First-principles data

At the r²SCAN+rVV10 level, the (010) surface of Ga2Al2P3As [Cm] (9.8 Å film) shows an electron affinity of 4.44 eV.
According to HSE06@PBE, the (110) surface of zinc-blende GaAs [F-43m] (12.2 Å film) has an electron affinity of 3.82 eV. As measured, it has an electron affinity of 4.07 eV (single crystal, (110) face, photoelectric threshold minus gap).
According to PBE, ordered Hf₀.₅Ti₀.₅O₂(100) [P4̄2₁m, no. 113] (9.5 Å thick film) has an electron affinity of 4.53 eV.
According to r2SCAN, rhombohedral bismuth(112̄0) [R3̄m, no. 166] (6.9 Å thick film) has an electron affinity of 4.30 eV.